1. rhombohedral Ni7Ti9O24 (nickel titanium oxide) (space group R3): DFT (r2SCAN) volumetric mass density 5.06 g cm⁻³, ΔE vs. competing phases 45 meV per atom, E_coh per atom 6.13 eV/atom, density of states at the Fermi level 0.32 per eV per atom
2. argutite (germanium(IV) oxide), (110) surface plane: DFT (r2SCAN) surface energy per unit area 1.20 J/m2
3. triclinic Hg2SbF6 (space group P-1): r2SCAN+rVV10 average volume per atom 16.8 Å³ per atom
4. hexagonal ZrTiN2S (space group P63mc): hybrid DFT (HSE06) calculated bandgap energy 0.86 eV
5. Si16S31 (space group P1): r2SCAN+rVV10 G 22 GPa, Young's modulus 53 GPa
6. tetragonal AlZr3Si2Se3 (space group P-4m2): DFT (r2SCAN) G 76 GPa, Young's modulus 186 GPa
7. orthorhombic RaSn2Se5 (radium tin selenide) (space group Pbam): r2SCAN+rVV10 calculated bandgap energy 0.35 eV
8. monoclinic TiPt5Si (titanium platinum silicide) (space group Cm): DFT (r2SCAN) formation energy from the elements -0.69 eV/atom
9. triclinic Li2Cu2Mg2PH4Br9 (space group P1): DFT (r2SCAN) formation energy from the elements -0.97 eV/atom
10. Ca10(CO3)(PO4)6 (space group P1): DFT (r2SCAN) G 34 GPa, Young's modulus 91 GPa
11. orthorhombic ZnTi6N4 (zinc titanium nitride) (space group Cmcm), (130) surface plane: DFT (r2SCAN) workfunction 3.50 eV
12. hexagonal TaW3N6 (tantalum tungsten nitride) (space group P63/mcm), (11-22) surface plane: DFT (r2SCAN) surface energy per unit area 2.41 J/m2
13. orthorhombic BaLa10Ru7Rh3Si8O (space group Amm2): DFT (r2SCAN) average volume per atom 23.1 Å³ per atom
14. orthorhombic LiGe2SiP3 (space group Pmc21): DFT (r2SCAN) magnetization M 0.00 μB per atom
15. cubic Ti3TaN4 (titanium tantalum nitride) (space group Pm-3m), (100) surface plane, slab: large: DFT (r2SCAN) H adsorption energy (r2SCAN) -0.49 eV
16. Ta2Co3Ga (space group P63/mmc), (10-12) surface: DFT (r2SCAN) workfunction 3.96 eV
17. hexagonal Y2Ni12P7 (yttrium nickel phosphide) (space group P-6), (10-10) surface plane, spin-unpolarized: r2SCAN+rVV10 surface energy per unit area 1.65 J/m2
18. trigonal Gd2RuO6 (gadolinium ruthenium oxide) (space group P-3): DFT (r2SCAN) G 58 GPa, Young's modulus 152 GPa
19. tetragonal BaAu2SnSe4 (barium gold tin selenide) (space group P422), (101) surface plane: DFT (r2SCAN) surface energy per unit area 0.47 J/m2
20. monoclinic Pb3ZrTi2O12 (lead zirconium titanium oxide) (space group P2/c), (010) surface plane: band alignment in G0W0 (on r2SCAN's bands) G0W0 ionization potential 8.28 eV, G0W0 electron affinity of the most stable surface 6.47 eV
21. hexagonal ditungsten trinitride: r2SCAN+rVV10 formation energy from the elements -0.24 eV/atom
22. orthorhombic CoOsP (cobalt osmium phosphide) (space group Pnma): DFT (r2SCAN) G 101 GPa, Young's modulus 269 GPa
23. cubic intermetallic MgAuIn (space group F-43m): DFT (PBEsol) magnetization M 0.00 μB per atom
24. Ag3CuS3 (space group P21/m): DFT (r2SCAN) volumetric mass density 4.75 g cm⁻³, ΔE vs. competing phases 153 meV per atom, E_coh per atom 3.07 eV/atom, density of states at the Fermi level 0.54 per eV per atom
25. monoclinic Cu2Ga2TeS3 (space group C2): DFT (r2SCAN) volumetric mass density 4.95 g cm⁻³, ΔE vs. competing phases 42 meV per atom, E_coh per atom 3.64 eV/atom
26. orthorhombic KSr2SmS4 (potassium strontium samarium sulfide) (space group Cmmm): DFT (r2SCAN) (remark: 4f moments left out) magnetization M 0.00 μB per atom
27. WCoSi (space group Ama2): DFT (r2SCAN) spin polarization of the current (negative for minority spin) 0.00 %, minimum directional plasma frequency 1.50 eV, maximum directional plasma frequency ω_p,max 2.57 eV, resistivity–MFP product 36.6 10⁻¹⁶ Ω m², resistivity times electron mean free path along the axis where the product is smallest 23.8 10⁻¹⁶ Ω m², product of bulk resistivity and mean free path along the least favourable axis 58.3 10⁻¹⁶ Ω m²
28. tetragonal Hf2Ta2PdSe (hafnium tantalum palladium selenide) (space group P4/nmm): rev-vdW-DF2 magnetization M 0.00 μB per atom
29. tetragonal NiFeAs4O8 (space group P-4b2), neutral Ni vacancy defect (v_Ni), nickel chemical potential at its upper limit: r2SCAN+U formation energy 1.49 eV
30. Mg11Ga18S36 (space group P1): DFT (r2SCAN) volumetric mass density 2.93 g cm⁻³, ΔE vs. competing phases 52 meV per atom, E_coh per atom 3.78 eV/atom
31. hexagonal YCuSi (yttrium copper silicide) (space group P63/mmc): DFT (r2SCAN) G 61 GPa, Young's modulus 151 GPa
32. triclinic HfGe7Si4Se24 (space group P1): r2SCAN+rVV10 average volume per atom 26.9 Å³ per atom